Computed values

At the HSE06 level, cubic PbTiO3 (Pm-3m) shows a theoretical energy band gap of 2.75 eV.
According to LDA, MgSnO2 (P4mm) has a theoretical energy band gap of 1.44 eV.
At the LDA level, TiFe3O6 (R3) ((0001) in-plane biaxial strain of -1%) shows a theoretical energy band gap of 0.00 eV.
At the HSE06@PBE level, kyanite (Al2SiO5) (P-1) shows a theoretical energy band gap of 7.74 eV. Experiment gives Al2SiO5 (P-1) a band gap of 9.4 eV (kyanite, 300 K, normal-incidence specular reflectance).
According to WC, Hf2Mo2CN3 (R-3m) has a theoretical energy band gap of 0.00 eV.
At the GW (G0W0@PBE) level, YSc2InN4 (P4mm) shows a theoretical energy band gap of 1.20 eV.
According to GW (G0W0@PBE), alpha-CsCl (Pm-3m) has a theoretical energy band gap of 7.91 eV. As measured, CsCl (Pm-3m) has a band gap of 8.3 eV (CsCl type, mostly low-temperature values).
At the PBEsol level, RhNiCuAl3 (Amm2) shows a theoretical energy band gap of 0.00 eV.
At the PBE level, HfPbO4 (P-4m2) (keeping the HfZrO4 lattice) shows a theoretical energy band gap of 0.63 eV.
According to HSE06, LuYSc2O6 (R32) (keeping the LaYSc2O6 lattice) has a theoretical energy band gap of 4.98 eV.
At the AM05 level, Cd3Hg2S3Se2 (R3m) (-1.5% biaxial strain in the (0001) plane, other dimensions held) shows a theoretical energy band gap of 0.00 eV.
At the PBE level, BaSrRu2O6 (Amm2) ((010) in-plane biaxial strain of +0.5%) shows a theoretical energy band gap of 0.00 eV.